Q: What does rev-vdW-DF2//r2SCAN+rVV10 give for HF adsorbed on Si(111), with one F on each top Si atom (coverage 0.87 per nm², intact) (remark: not checked against measurements; an idealized termination)?
A: The adsorption energy (negative if bound) is -0.08 eV.

Q: What does optB88-vdW//rev-vdW-DF2 give for Al(iPr-amd)(C2H5)2 adsorbed on Al/Ni-terminated NiAl(110) (iPr-amd: N,N'-diisopropylacetamidinate) (remark: the same calculation in rev-vdW-DF2 missed its lab check)?
A: The adsorption energy E_ads (negative = bound) is -1.15 eV and the formation energy relative to Al(s), CH₄(g), NH₃(g) and H₂(g) is 6.71 eV.

Task: estimate the ωB97M-V//r2SCAN+rVV10 result for an adsorbed Cl atom on GaN(10-10) with every outermost Ga capped by one NH₂ and every outermost N by one H (coverage of 1.01 nm⁻²) (remark: not checked against measurements).
Answer: adsorption energy (negative if bound) -1.13 eV and adsorption energy relative to ½ Cl₂ 0.12 eV

Task: estimate the r2SCAN+rVV10 result for SiMe2(NMe2)2 adsorbed on AlN(0001), with NH2 on three in four of the top Al atoms and NH3 on the rest (molecularly adsorbed at 1.00 per nm²) (remark: not checked against measurements; the slab has an unscreened polarization field).
Answer: adsorption energy (negative if bound) -0.60 eV

Q: What does HSE06-D3//r2SCAN+rVV10 give for NH₃ on 4H-polytype SiC(0001) whose top Si atoms each carry one H (molecularly adsorbed at 1.02 per nm²) (remark: not checked against measurements)?
A: The adsorption energy (negative if bound) is -0.13 eV.

Task: estimate the r2SCAN+rVV10//rev-vdW-DF2 result for CH₃NH₂ on Al-terminated Al₃Ta(110) (remark: the same calculation in rev-vdW-DF2 missed its lab check).
Answer: adsorption energy E_ads (negative = bound) -1.19 eV and formation energy relative to CH₄(g), NH₃(g) and H₂(g) -0.04 eV

Task: estimate the vdW-DF2 result for (benzene)(1,3-cyclohexadiene)ruthenium adsorbed on bare RuO2(110) (molecularly adsorbed at 0.85 per nm²) (remark: the same calculation in r2SCAN+rVV10 missed its lab check; partly dissociated, with a bond stretched by over 18%; at best metastable, as a reacted form is lower in r2SCAN+rVV10).
Answer: adsorption energy (negative if bound) -1.99 eV

Q: What does rev-vdW-DF2//r2SCAN+rVV10 give for O₃ on a Ge(100)-(2×1) slab whose dimer atoms each carry one Cl (molecularly adsorbed at 0.78 per nm²) (remark: not checked against measurements; distant slab atoms move, so it may depend on the cell's size; at best metastable, as a reacted form is lower in r2SCAN+rVV10; a bond of the surface opens)?
A: The adsorption energy (negative if bound) is -1.52 eV.

Q: What does HSE06-D3//r2SCAN+rVV10 give for hydroxylated bixbyite In₂O₃(111) (3.4 bridging OH per nm²) with adsorbed InCl₃ (molecularly adsorbed at 0.56 per nm²) (remark: not checked against measurements; counts from the monomer, though the vapour can be largely dimers)?
A: The adsorption energy (negative if bound) is -2.81 eV.

Q: What does RPBE-D3//r2SCAN+rVV10 give for pyridine adsorbed on bare GaAs(110) (molecularly adsorbed at 0.74 per nm²) (remark: the same calculation in r2SCAN+rVV10 missed its lab check)?
A: The adsorption energy (negative if bound) is -1.08 eV.

Q: What does optB88-vdW//rev-vdW-DF2 give for NH₃/Mo(321) (remark: the same calculation in rev-vdW-DF2 missed its lab check)?
A: The adsorption energy E_ads (negative = bound) is -1.19 eV.

Q: What does RPBE-D3//r2SCAN+rVV10 give for AlMe3 adsorbed on hydroxylated monoclinic HfO2(-111), with 2.3 terminal OH, 2.3 bridging OH and 2.3 H2O per nm² (molecularly adsorbed at 0.76 per nm²) (remark: not checked against measurements; counts from the monomer, though the vapour can be largely dimers; a bond of the surface opens)?
A: The adsorption energy (negative if bound) is -1.28 eV.

Task: estimate the rev-vdW-DF2 result for SiCl4 adsorbed on bare TaC(100) (coverage 0.78 per nm², intact) (remark: the same calculation in r2SCAN+rVV10 missed its lab check).
Answer: adsorption energy (negative if bound) -2.43 eV

Q: What does r2SCAN+rVV10 give for clean RuAl(110) with adsorbed W(CO)₆ (molecularly adsorbed at 1.00 per nm²) (remark: this method missed its lab check; at best metastable, as a reacted form is lower in r2SCAN+rVV10)?
A: The adsorption energy (negative if bound) is -3.75 eV.

Q: What does RPBE//rev-vdW-DF2 give for SiCl₂ adsorbed on Si-terminated t-MoSi₂(112) (remark: the same calculation in rev-vdW-DF2 missed its lab check)?
A: The adsorption energy E_ads (negative = bound) is -1.42 eV and the formation energy relative to HCl(g), SiH₄(g) and H₂(g) is -1.50 eV.

Task: estimate the r2SCAN+rVV10//rev-vdW-DF2 result for SiBr₃CH₃* on Si-terminated TiSi(210) (cell axes b < c < a) (remark: the same calculation in rev-vdW-DF2 missed its lab check).
Answer: adsorption energy E_ads (negative = bound) -0.77 eV and formation energy ΔE_f with respect to gaseous CH₄, SiH₄, HBr and H₂ -3.13 eV